{"compound": "Mg6STe5", "space_group": "C2/m", "method": "DFT (PBEsol)", "shear modulus (Hill average) [GPa]": 34.88, "Young's modulus (Hill average) [GPa]": 85.77, "highest zone-centre vibration of the computed cell [cm⁻¹]": 295.5, "Poisson's ratio (Hill average)": 0.230, "longitudinal speed of sound in a polycrystal [km/s]": 4.625, "transverse speed of sound in a polycrystal [km/s]": 2.741}
{"compound": "Cu2NiO3", "space_group": "Pmmn", "system": "(010)-oriented surface, slab thickness = 9.3 Å", "method": "DFT (r2SCAN)", "remark": "not the ground state; doubtful", "work function [eV]": 4.84}
{"compound": "CsMo3S3", "space_group": "P63/m", "system": "(10-10) surface, 8.0 Å film", "method": "DFT (r2SCAN)", "mean distance to the nearest neighbour [Å]": 2.628, "distance between the film's outermost nuclei [Å]": 5.308, "shortest distance between two atoms [Å]": 2.485}
{"compound": "1T-PtTe2", "system": "Pt-site Sb (Sb_{Pt}), 1 of 9 replaced", "method": "DFT (PBEsol)", "remark": "doubtful: it relaxed to a cell whose proportions differ from the given one's by over 8%", "density of states within about 0.4 eV of the Fermi level [states/eV per atom]": 0.405}
{"compound": "TiSn2PtSe8", "space_group": "P2/m", "method": "SOGGA11", "density of states within about 0.4 eV of the Fermi level [states/eV per atom]": 0.275}
{"compound": "MgPt3", "space_group": "Cmmm", "system": "neutral Mg antisite on the Pt site (Mg_{Pt}) (next to 4 Mg and 8 Pt), platinum-rich, 32 atoms/cell", "method": "DFT (r2SCAN)", "formation energy [eV]": 1.77}
{"compound": "Au4InSn2", "space_group": "Pbam", "system": "(010)-oriented surface, slab thickness = 15.6 Å", "method": "HSE03", "density of states within about 0.2 eV of the Fermi level [states/eV per atom]": 0.295}
{"compound": "ZrF4", "space_group": "Ccce", "system": "2D sheet, 2L", "method": "r2SCAN+D3(BJ)-ATM", "mean electron effective mass [m_e]": 2.49}
{"compound": "HfTi2GeO8", "space_group": "Pm", "system": "neutral Ge interstitial, 24-atom cell", "method": "hybrid DFT (HSE06)", "theoretical widest gap near the Fermi level [eV]": 2.798, "theoretical gap between filled and empty levels [eV]": 2.798}
{"compound": "Ta3WMo4", "space_group": "P4/mmm", "system": "neutral Ta antisite on the Mo site (Ta_{Mo}) (8-fold site), supercell of 32 atoms", "method": "r2SCAN-L", "density of states within about 0.4 eV of the Fermi level [states/eV per atom]": 0.626}
{"compound": "CdHg5STe5", "space_group": "Cm", "system": "neutral Hg vacancy (site 4 of 5), 36-atom cell, from the pure elements", "method": "DFT (PBEsol)", "formation energy [eV]": 1.46}
{"compound": "Cu3In", "space_group": "C2/m", "system": "In-site Al (Al_{In}), 1 of 8 replaced", "method": "DFT (PBEsol)", "substitution energy [eV]": -0.78}
{"compound": "YAu3Ga2", "space_group": "C2/m", "method": "MACE-MPA-0 (machine-learned potential)", "volume [Å³/atom]": 19.5}
{"compound": "Ta2Nb2Mn", "space_group": "I4/mmm", "system": "Ta-site W (W_{Ta}), 1 of 10 replaced", "method": "DFT (PBEsol)", "substitution energy [eV]": 0.26}
{"compound": "W4Ni3", "space_group": "Cm", "system": "(010) surface, 6.6 Å film", "method": "r2SCAN+rVV10", "remark": "doubtful: the cell's symmetry or starting geometry may have kept it from a lower structure", "work function [eV]": 4.40}
{"compound": "Mg2ZnSSe2", "space_group": "Cmc2_1", "method": "hybrid DFT (HSE06)", "theoretical smallest direct gap [eV]": 3.494}
{"compound": "CdSnS2", "space_group": "P6_3mc", "system": "(11-20)-oriented surface, slab thickness = 4.0 Å", "method": "DFT (r2SCAN)", "surface energy [J/m2]": 0.22}
{"compound": "Ta5Mo3", "space_group": "C2/m", "system": "Ta-site Nb (Nb_{Ta}) (site 3 of 3), 1 of 15 replaced", "method": "BEEF-vdW", "density of states within about 0.4 eV of the Fermi level [states/eV per atom]": 0.817}
{"compound": "Sr2IrInO6", "space_group": "C2/m", "system": "neutral vacancy on the O sublattice (V_{O}) (4-fold site), 30-atom cell, chemical potentials of the pure elements", "method": "MACE-MPA-0 (machine-learned potential)", "formation energy [eV]": 3.02}
{"compound": "Zr2ZnGa3", "space_group": "R-3m", "system": "Zr-site Y (Y_{Zr}), 1 of 8 replaced", "method": "PET-MAD-S 1.6 (machine-learned potential)", "substitution energy [eV]": 0.09}
{"compound": "CoPdAs6", "space_group": "C2/m", "system": "(100)-oriented surface, slab thickness = 8.4 Å", "method": "DFT (PBEsol)", "work function [eV]": 4.67}
{"compound": "Al3B2As5", "space_group": "I-4m2", "method": "hybrid DFT (HSE06)", "theoretical smallest direct gap [eV]": 1.286}
{"compound": "CsAlTe2", "space_group": "C2/c", "system": "Se substituting for Te, 1 in 24", "method": "AM05", "remark": "doubtful: it includes the strain energy of another functional's geometry", "substitution energy [eV]": -0.67}
{"compound": "Ga3AlN4", "space_group": "R3m", "system": "C substituting for N (site 4 of 4), 1 in 16", "method": "DFT (PBEsol)", "substitution energy [eV]": 4.45}
{"compound": "Co5BSi2", "space_group": "I4/mcm", "system": "(101)-oriented surface, slab thickness = 5.8 Å", "method": "DFT (r2SCAN)", "work function [eV]": 4.58}
{"compound": "TiSnPtS6", "space_group": "R3", "system": "2D sheet, 2L", "method": "mTASK", "remark": "doubtful: the cells may differ in a second way, such as a distortion that only some of them made, so their differences needn't come from the stated change", "electron affinity [eV]": 5.11}
{"compound": "PbCdSn2Te4", "space_group": "Imma", "method": "DFT (r2SCAN)", "remark": "doubtful: it includes the strain energy of another functional's geometry", "formation energy [eV/atom]": -0.34}
{"compound": "Co4PtNi2", "space_group": "R3m", "system": "(11-20)-oriented surface, slab thickness = 6.4 Å", "method": "EAM (force field)", "surface energy [J/m2]": 2.28}
{"compound": "Y3RhPd2Sn3", "space_group": "P31m", "system": "Ge substituting for Sn, 1 in 9", "method": "DFT (PBEsol)", "substitution energy [eV]": 0.13}
{"compound": "SrAgBiSe3", "space_group": "P2_1/m", "system": "(010)-oriented surface, slab thickness = 10.4 Å", "method": "DFT (LDA)", "ionization energy [eV]": 5.61}
{"compound": "Pt2PdGe", "space_group": "Fmmm", "system": "Fe substituting for Pt (13-fold site), 1 in 16", "method": "DFT (r2SCAN)", "lattice constant a [Å]": 7.681, "lattice constant b [Å]": 7.760, "lattice constant c [Å]": 8.067, "mean distance from the doped site to its 13 nearest neighbours [Å]": 2.789, "change in volume per atom [%]": -0.463}
{"compound": "Co2NiCu3Al6", "space_group": "Cm", "system": "Cu-site Pd (Pd_{Cu}) (site 2 of 3), 1 of 9 replaced", "method": "hybrid DFT (HSE06)", "density of states within about 0.4 eV of the Fermi level [states/eV per atom]": 0.211, "spin polarisation near the Fermi level [%]": -13.54}